Computed values

freestanding (10-10)-oriented α-Ga2O3 (corundum structure, R-3c) film 10 cation layers thick, hkl in the 5.0 × 5.0 × 13.4 Å cell setting, 7 H2O/67 Å² adsorbed on each face by r2SCAN+rVV10 (remark: not checked against measurements; some molecules are loosely bound and turn easily; sensitive to the arrangement of H) => (d_1,2 − d_bulk)/d_bulk for cation planes numbered from the face with higher E_vac 2.6 %, (d_2,3 − d_bulk)/d_bulk for cation planes numbered from the face with higher E_vac -1.1 %, (d_3,4 − d_bulk)/d_bulk for cation planes numbered from the face with higher E_vac 0.5 %, (d_4,5 − d_bulk)/d_bulk for cation planes numbered from the face with higher E_vac -0.6 %, (d_5,6 − d_bulk)/d_bulk for cation planes numbered from the face with higher E_vac 0.3 %, (d_6,7 − d_bulk)/d_bulk for cation planes numbered from the face with higher E_vac -0.6 %
Pbcn TiO2 (001) slab model (α-PbO2 prototype, 6 cation layers, no substrate), indices based on a 4.5 × 5.5 × 4.9 Å unit cell, 2×1 supercell, coverage of 3 H2O per 50 Å² on each side by r2SCAN+rVV10 (remark: not checked against measurements) => bulk-referenced out-of-plane strain between cation planes 1 and 2 (labeled from the surface, two-face average) -0.8 %, bulk-referenced out-of-plane strain between cation planes 2 and 3 (labeled from the surface, two-face average) 1.1 %, bulk-referenced out-of-plane strain between cation planes 3 and 4 (labeled from the surface, two-face average) -0.8 %
(010) slab in vacuum with 7 cation layers cleaved from bulk θ-Al2O3 (space group C2/m), bare slab, Miller indices for a 11.8 × 2.9 × 5.6 Å cell by r2SCAN+rVV10 (remark: this method missed its lab check) => bulk-referenced out-of-plane strain between cation planes 1 and 2 (labeled from the surface, two-face average) 13.7 %, bulk-referenced out-of-plane strain between cation planes 2 and 3 (labeled from the surface, two-face average) -3.0 %, bulk-referenced out-of-plane strain between cation planes 3 and 4 (labeled from the surface, two-face average) 1.0 %
t-Hf0.5Zr0.5O2 (101) slab in vacuum (P42/nmc, 8 cation layers), planes indexed in a 3.6 × 3.6 × 5.2 Å lattice, alternating hafnium and zirconium planes, 2 F replacing oxygen at each of 4 site(s) per 45 Å² per face by r2SCAN+rVV10 (remark: not checked against measurements; it may have no barrier to the lower form; only metastable) => (d_1,2 − d_bulk)/d_bulk for cation planes numbered from the face with higher E_vac 4.9 %, (d_2,3 − d_bulk)/d_bulk for cation planes numbered from the face with higher E_vac 1.1 %, (d_3,4 − d_bulk)/d_bulk for cation planes numbered from the face with higher E_vac 0.1 %, (d_4,5 − d_bulk)/d_bulk for cation planes numbered from the face with higher E_vac 0.1 %, (d_5,6 − d_bulk)/d_bulk for cation planes numbered from the face with higher E_vac 0.1 %, (d_6,7 − d_bulk)/d_bulk for cation planes numbered from the face with higher E_vac 0.8 %